First-principles data

RPBE predicts that the (100) surface of Ru4AlGe3 in Pmmm has an adsorption energy of whole H2 in RPBE of -0.29 eV. RPBE gives a NbMoC(001) slab in P4/nmm an adsorption energy of whole H2 in RPBE of -0.08 eV. RPBE gives a NiPt3Zn4(101) slab in I4/mmm an adsorption energy of whole H2 in RPBE of -0.15 eV. RPBE predicts that a Cr4AlB4(001) slab in Immm has an adsorption energy of whole H2 in RPBE of -0.44 eV. RPBE predicts that a Ni6SnSb(001) slab in Pmmn has an adsorption energy of whole H2 in RPBE of -0.11 eV. RPBE predicts that a TaNb4S4(110) slab in I4/m has an adsorption energy of whole H2 in RPBE of -0.14 eV.